Computed values

We ran SevenNet-l3i5 (machine-learned potential) on a two-dimensional structure of Hg₃AsSe₄I (in-plane strain: +0.5%, biaxial) and found that its energy relative to the unstrained structure is 0.194 meV/atom and its average in-plane stress (tensile positive) is 0.106 N/m. We ran r2SCAN on AlCu (P1̄) (-2% [001] uniaxial strain) and found that its DOS within ~0.2 eV of EF is 0.198 states/eV per atom, its energy relative to the unstrained structure is 3.972 meV/atom and its uniaxial tensile stress (negative in compression) is -4.301 GPa. We ran SevenNet-l3i5 (machine-learned potential) on ordered Ge₀.₂₅Si₀.₇₅O₂ (C2/m) (biaxially strained by -1.5% in the (100) plane) and found that its energy relative to the unstrained structure is 5.941 meV/atom and its direction-averaged in-plane stress σip (positive for tension) is -7.533 GPa. When PbGe₂SiO₈ (C2) is calculated with PBE, the conduction-band effective mass is 0.68 m_0. We ran PBE on NbMnCo₃Cu₃ (P4̄m2) and found that its maximum local spin moment is 3.438 μB. We ran MACE-MPA-0 (machine-learned potential) on ordered Sn₀.₅Si₀.₅O₂ (R3̄m) (remark: without LO-TO splitting) and found that its highest optical phonon frequency at Γ is 1086 cm-1. When rock-salt LaAs (Fm3̄m) is calculated with PBEsol, the bulk elastic modulus is 71 GPa. Measurements on LaAs (Fm-3m) find a bulk modulus of 92 GPa. When ordered Cs₀.₅Rb₀.₅PbI₃ (P4/mmm) is calculated with PBEsol, the calculated band-gap energy is 1.10 eV. We ran PBE on Ta2Ru3Co3 (Pmmm) and found that its cell parameter a is 3.764 Å, its b-axis length is 3.795 Å, its cell length c is 7.545 Å, its volumetric mass density is 12.97 g/cc and its average nearest-neighbor distance ⟨dNN⟩ is 2.640 Å. When Ge₄HfSnO₈ (P2/m) is calculated with PBE, the conduction-band effective mass is 0.67 m_0. We ran PBEsol on SnSi3C2Ge2 (Pm) (-0.8% biaxial strain in the (010) plane) and found that its DOS within ~0.2 eV of EF is 0.064 states/eV per atom, its energy relative to the unstrained structure is 1.790 meV/atom and its direction-averaged in-plane stress σip (positive for tension) is -2.107 GPa. We ran PET-MAD-S 1.6 (machine-learned potential) on HfZr2NbO8 (Pmm2) and found that its mean atomic volume is 11.0 Å³/atom. When Co₆Pd (P3̄m1) is calculated with PET-OMat-S (machine-learned potential), the bulk elastic modulus is 171 GPa. We ran GFN1-xTB (tight binding) on ordered Sn₀.₂₅Si₀.₂₅Ge₀.₅ (P3m1) (-3% [112̄0] uniaxial strain) and found that its energy relative to the unstrained structure is 5.071 meV/atom and its uniaxial tensile stress (negative in compression) is -2.115 GPa. We ran PBE on SiZrCrN3 (P3m1) and found that its mean atomic volume is 9.6 Å³/atom. When Hf₃S₂Se₂Te₂ (C2/m) is calculated with rev-vdW-DF2, the E_f is -1.28 eV/atom. When cubic Rb₂SiF₆ is calculated with RPBE, the mean atomic volume is 20.0 Å³/atom. We ran PET-OMAD-S (machine-learned potential) on Ta₂MoVC₄ (R3̄m) (remark: without LO-TO splitting) and found that its highest optical phonon frequency at Γ is 704 cm-1. When rutile NbO₂ (P4₂/mnm) is calculated with PW91, the DOS within ~0.2 eV of EF is 0.489 states/eV per atom. We ran PBEsol on InAl₂P₂As (Imm2) and found that its E_f is -0.40 eV/atom. We ran PBE on YAl₂N₃ (Cmc2₁) (+2% [010] uniaxial strain) and found that its conduction-band effective mass is 0.60 m_0. When Co2ZrTiO6 (R3) is calculated with PBE, the maximum local spin moment is 2.582 μB. We ran vdW-DF2 on CdZn₂SeTe₂ (Cm) (biaxially strained by -1.2% in the (010) plane) and found that its calculated minimum direct band gap is 0.738 eV. When TiHf₃C₃N (R3m) (biaxially strained by -0.5% in the (0001) plane) is calculated with LDA, the calculated band-gap energy is 0.00 eV.